Simulation summary

Q: What does ωB97M-V//ωB97X-D3(BJ) give for the gas-phase ion-pair formation e⁻ + AsH2Et → AsH2⁻ + C2H5⁺ + e⁻ (remark: not checked against measurements)?
A: The thermochemical threshold E_th(0 K) is 9.35 eV.

Task: estimate the rev-vdW-DF2//r2SCAN+rVV10 result for tricarbonyl(trimethylenemethane)ruthenium adsorbed on a full inhibitor layer of butylphosphonic acid (bound by BuPO3H2 + OH* → PC4H10O3* + H2O; 3.4 per nm²), less one molecule per cell, on OH-terminated amorphous SiO2 (4.1 OH nm⁻²) (slab cell with a surface area of 1.45 nm²) (remark: not checked against measurements; one patch of a glass that a learned potential made; the slab has a lower form).
Answer: energy of molecular adsorption, with negative values meaning bound -0.60 eV

Q: What does r2SCAN ΔSCF on r2SCAN+rVV10 geometries give for an O atom (bonded to H and C, and to W of the surface; donating an H bond to O) of intact adsorbed hexafluoroacetylacetone (enol) on bare W(110) slab (surface coverage 0.88 nm⁻²) (remark: not checked against measurements)?
A: The core-level O 1s binding-energy shift (relative to O bonded to H and C in gaseous Hhfac, after adding the adsorbate-free surface's work function) is -2.71 eV, the initial-state part of the O 1s shift (relative to O bonded to H and C in gaseous Hhfac, after adding the adsorbate-free surface's work function) is 0.14 eV and the final-state (screening) part of the O 1s shift (relative to O bonded to H and C in gaseous Hhfac, after adding the adsorbate-free surface's work function) is -2.85 eV.

Q: What does r2SCAN-D4//ωB97X-D3(BJ) give for the pre-reactive complex for gas-phase ligand exchange between RuF5 and Si2H6 to form RuHF4 and SiH3SiH2F (multiplicity = 4) (remark: not checked against measurements)?
A: The 298 K enthalpy referenced to the isolated reactants is -85.6 kJ/mol.